compound	symmetry	system	theory	remark	result	experiment
CsCl-type VRu	-	(110) facet, 10.5 Å film	rVV10	doubtful: it includes the strain energy of another functional's geometry	surface energy 2.5 J/m2	-
In3GaAlAsSb4	Pm	-	HSE06 hybrid DFT	doubtful: it includes the strain energy of another functional's geometry	energy of mixing from In4AlAsSb4 and Ga4AlAsSb4 in the R3m structure 12.41 meV/atom	-
AgCuZn2	R-3m, #166	(11-20) facet, 6.9 Å film	r2SCAN meta-GGA	doubtful: it includes the strain energy of another functional's geometry	surface energy 1.2 J/m2	-
RuRh4Pt4	I4/mmm, #139	-	PET-OMat-S (machine-learned potential)	-	volume 15 Å³/atom	-
H2Cd2O3	-	neutral O vacancy (6-fold site) in a sheet, 28-atom cell	HSE06 hybrid DFT	-	theoretical widest gap near the Fermi level 1.023 eV; theoretical gap between filled and empty levels 1.023 eV	-
NbV2C2	R-3m	(11-20) surface, 9.0 Å film	HSE03	-	density of states within about 0.2 eV of the Fermi level 0.518 states/eV per atom	-
Ba5SrZrO8	Immm, #71	-	DFT (PBEsol)	-	bulk modulus 83 GPa	-
IGZO	R3m, #160	-	DFT-LDA	-	theoretical widest gap near the Fermi level 1.130 eV; theoretical gap between filled and empty levels 1.130 eV	InGaZnO4 (phase not stated): band gap = 3.4 eV
Ba2GaTe4	P21/m, #11	substitutional Bi on the Te site (BiTe) (site 2 of 3), 1 in 16	DFT (PBEsol)	doubtful: the k-mesh, or the interpolation on it, may be too coarse	density of states within about 0.4 eV of the Fermi level 0.257 states/eV per atom	-
Pb7S2Se2Te3	P-1, #2	(100) facet, 8.9 Å film	DFT (PBEsol)	-	surface energy 0.4 J/m2	-
CrZrTaC3	Imm2, #44	substitutional B on the C site (BC) (site 1 of 3), 1 in 15	HSE06 hybrid DFT	-	density of states within about 0.4 eV of the Fermi level 0.153 states/eV per atom; spin polarisation near the Fermi level 26.79 %; net spin moment of the cell 12.98 μB; largest spin moment on one atom 2.588 μB	-
high-pressure clinoenstatite (magnesium metasilicate)	C2/c, #15	substitutional Nb on the Si site (NbSi), 1 in 8	DFT-LDA	-	net spin moment of the cell 1 μB; largest spin moment on one atom 0.728 μB	-
CaO4	P2/m, #10	(110) facet, 9.1 Å film	r2SCAN meta-GGA	doubtful: it includes the strain energy of another functional's geometry	surface energy 0.4 J/m2	-
Mn2CoGe	F-43m, #216	substitutional Ga on the Co site (GaCo), 1 in 8	DFT (PBEsol)	doubtful	substitution energy 1.8 eV	-
Cd4HgSeTe4	P1	Zn substituting for Cd (site 4 of 4), 1 in 12	PBEsol+D3(BJ)	doubtful: it includes the strain energy of another functional's geometry	substitution energy -0.1 eV	-
Sr4N2HBr	R-3m, #166	substitutional S on the N site (SN), 1 in 8	HSE06 hybrid DFT	doubtful: it includes the strain energy of another functional's geometry	substitution energy -1.3 eV	-